Crystal	System	Functional	Remark	Overall Bader (AIM) charge on the atoms of gas-phase origin at the TS geometry [e]	net Bader charge on the atoms originating from the gas, with the products adsorbed [e]
SiO₂ (amorphous, OH surface density 4.1/nm²)	etch step (*O)2SiF2 + COF2(g) → (*O)SiF3 + *OCOF (COF2 breaking the Si-O back bond; once the site has reacted with 1 HF), Si site with initial bond lengths Si-F 1.57, 1.58 Å and Si-O 1.59, 1.61 Å, breaking the 1.61 Å bond, 1.45 nm² cell	r²SCAN+rVV10	one patch of a glass that a learned potential made; one site of one small amorphous model; the surface is metastable, as it has a lower form; charges from the smooth valence density	-0.26	-0.26